HSE06 predicts that FeSn5 (space group I4/mcm) has a net moment of 0.46 μB per atom.